Calculated properties

With r2SCAN+rVV10, we obtain for the tetragonal polymorph of HfO$_2$ (P42/nmc) with 3.12% of its cation sites taken by Sr and 6.25% by Ta (no applied stress, one SQS realization with cell contents Hf$_{29}$Ta$_2$SrO$_{64}$) (remark: the tetragonal cell is distorted, and is tetragonal only on average) an average Bader charge of Ta of 3.03 e, an average Bader charge of Hf of 2.74 e, an average Bader charge of Sr of 1.59 e and an average Bader charge of O of -1.36 e.